Computed values

Calculations on the ordered PdIn₀.₇₅Al₀.₂₅(110) surface (space group P4/mmm) (11.1 Å film) with HSE06 (remark: doubtful: it includes the strain energy of another functional's geometry) yield a γ_surf of 0.97 J/m².
With r2SCAN, we obtain for MnCrTa₄ (space group Amm2) (remark: doubtful: a missing or small moment may come from starting with too little spin, or none) an E_f of 0.08 eV atom⁻¹.
Calculations on the W₅Ta₄(10-10) surface (space group P-3m1) (7.8 Å film) with HSE06 yield a DOS near E_F (about ±0.2 eV) of 0.730 states/eV per atom.
Calculations on ordered SrS₀.₂₅Se₀.₇₅ (space group P2/c) with r2SCAN+D3(BJ)-ATM+SOC yield a hole effective mass m_h* harmonically averaged over directions of 0.480 m0.
Calculations on the neutral Ti vacancy in a sheet of Ti₂CF₂ (45-atom cell, from the pure elements) with LDA (remark: doubtful: it includes the strain energy of another functional's geometry) yield an E_form of 4.07 eV.
With HSEsol, we obtain for a neutral Pt-on-Ni antisite (next to 4 Fe, 3 Mn, 4 Ni and 1 Pt) in Ni₅Pt₂Fe₂Mn (space group C2/m) (30-atom cell) a DOS near E_F (about ±0.4 eV) of 0.287 states/eV per atom, a DOS spin polarization near E_F of -33.15 %, a total spin moment per cell of 45.7 μB and a highest spin magnetic moment among all atomic sites of 3.919 μB.
Calculations on VHfF₆ (space group Fm-3m) with mTASK yield a highest spin magnetic moment among all atomic sites of 2.839 μB.
With HISS, we obtain for the SnRbCl₃(010) surface (space group Amm2) (11.4 Å film) (remark: doubtful: the cells may differ in a second way, such as a distortion that only some of them made, so their differences needn't come from the stated change) a calculated smallest direct gap of 3.426 eV.
Calculations on the Pt₅Fe(10-10) surface (space group P-62m) (4.1 Å film) with r2SCAN (remark: doubtful) yield a DOS spin polarization near E_F of -24.52 %.
With PBEsol, we obtain for ordered Si₄Sn₀.₅Ge₂.₅C (space group Fmm2) an average volume per atom of 18.7 A^3/atom.
Calculations on PtK₂As₂ (space group Cmcm) with HSE06 yield a calculated smallest direct gap of 1.031 eV.
Calculations on a neutral Ga-on-Ge antisite in GaIr₂LaGe (space group P4/nmm) (30-atom cell, from the pure elements) with PBEsol yield an E_form of 0.29 eV.
Calculations on As substituting for Cu in CuO (space group P42/mmc) (1 in 16) with HSE06 yield a DOS near E_F (about ±0.4 eV) of 0.407 states/eV per atom.
With optB88-vdW, we obtain for Ba2TiMnSe6 (space group P-3m1) a DOS near E_F (about ±0.4 eV) of 0.397 states/eV per atom, a DOS spin polarization near E_F of 2.96 % and a highest spin magnetic moment among all atomic sites of 2.782 μB.
With HISS, we obtain for a substitutional Sr impurity at the Y site in FeYC (space group P4₂/mmc) (1 in 8) (remark: doubtful) a total spin moment per cell of 21.74 μB.
Calculations on the Sn₃Pt₂RhLa₃(10-10) surface (space group P-62m) (6.6 Å film) with HSE06 (remark: doubtful: it includes the strain energy of another functional's geometry) yield a γ_surf of 1.19 J/m².
With PBEsol, we obtain for Pd₇Pt₂ (space group P-31m) a DOS near E_F (about ±0.2 eV) of 2.062 states/eV per atom, a Voigt–Reuss–Hill shear modulus of 59.76 GPa, an E_Hill of 164.6 GPa, a C11 of 321.4 GPa, a C12 of 185.7 GPa and a C13 of 166.8 GPa.
With PBEsol+SOC, we obtain for the Ni₂NpGe₂(100) surface (space group I4/mmm) (4.0 Å film) (remark: not the ground state) a WF of 4.28 eV.
Calculations on ZnBeTe₂ (space group Pmc2₁) with PBEsol yield a bulk modulus B_0 of 55 GPa.
Calculations on a substitutional Ga impurity at the Ge site in Ni₅GeSi (space group P4/mmm) (1 in 4) with AM05 yield a DOS near E_F (about ±0.4 eV) of 0.621 states/eV per atom.
Calculations on a (100) film of Au₄BaAs₂ (about 12 Å thick (on the ordered crystal's own axes), with Ag for the outermost Au) with PBEsol yield an average nearest-neighbour interatomic distance of 2.593 angstrom, a thickness between the outermost atoms of 11.46 angstrom and a distance from a substituted site to the nearest host atom in the film of 2.465 angstrom.
Calculations on ordered HfS₁.₅Se₀.₅ (space group Pm) with HSE06+D3 yield a calculated band gap E_g of 1.58 eV.
With r2SCAN, we obtain for the CdFrI₃(001) surface (space group C2/m) (18.2 Å film) an ionization energy of 6.10 eV.
Calculations on PtRu₆ (space group P-3m1) with PBEsol yield a DOS near E_F (about ±0.4 eV) of 0.882 states/eV per atom, a Voigt–Reuss–Hill shear modulus of 177.7 GPa, an E_Hill of 453.1 GPa, a C11 of 598.3 GPa, a C12 of 216.9 GPa and a C13 of 188.6 GPa.
Calculations on the ScBN₂(11-20) surface (space group P3m1) (6.1 Å film) with HLE17 yield an E_vac − E_CBM of 2.03 eV.
With HSE06, we obtain for the IrCaO₄(010) surface (space group P2₁/c) (5.1 Å film) a magnetic moment per atom of 0.17 Bohr magnetons per atom.
With rev-vdW-DF2, we obtain for the Cu₂Mg₂Ca(001) surface (space group C2/m) (10.0 Å film) (remark: doubtful: it includes the strain energy of another functional's geometry) a γ_surf of 0.88 J/m².
With r2SCAN+D3(BJ), we obtain for the (11-20) surface of corundum-type Ti2O3 (space group R-3c) (5.0 Å film) a WF of 3.61 eV. As measured, Ti2O3 (R-3c) has a work function of 3.9 eV (single crystal, (10-12) face, UHV cleaved).
With r2SCAN+SOC, we obtain for neutral interstitial Sc in ZnPt₂Sc (space group P6₃/mmc) (32-atom cell) a DOS near E_F (about ±0.4 eV) of 0.384 states/eV per atom.
Calculations on N substituting for O in Ba2YbNbO6 (space group Fm-3m) (1 in 18) with r2SCAN yield a substitution energy E_sub of 5.63 eV.
With r2SCAN-L, we obtain for Pt₃O₄ (space group Pm-3n) a DOS near E_F (about ±0.4 eV) of 0.691 states/eV per atom.
Calculations on BaMnFeP2 (space group I-4m2) with MACE-MPA-0 (machine-learned potential) yield a lowest q = 0 optical phonon frequency ν_opt (minus sign if imaginary) of 100.3 cm-1.